Crystal  Symmetry  System  Functional  Calculated VBM–CBM gap [eV]  measured
orthorhombic ordered Ge0.5Si0.5O2  Cmmm, no. 65  +2.4% biaxial strain in the (001) plane, other dimensions held  HSE06@PBE  4.49  -
ZrTiSi2O8  P3  -  PBE0  6.79  -
cubic ordered Al0.75In0.25N  P-43m, no. 215  at 4.5 GPa  PBE  2.53  -
cubic gallium(III) nitride  -  +2.4% uniaxial strain along [001]  GW (G₀W₀@PBE)  2.29  unstrained GaN (zincblende, F-43m): band gap = 3.3 eV (0 K, direct)
tetragonal KNb4O5F  P4/mmm, no. 123  +1.8% shear strain between [100] and [001]  r²SCAN  0.00  -
trigonal ZrS2 (zirconium(IV) sulfide)  P-3m1, no. 164  -2.25% biaxial strain in the (0001) plane, other dimensions held  HSE06@PBE  1.34  unstrained ZrS2 (P-3m1): band gap = 1.82 eV
Cs4PdNiBi4  C2/m  -  PBEsol  0.15  -
trigonal ordered Mg0.5Cd0.5Se  P3m1, no. 156  -  LDA  1.27  -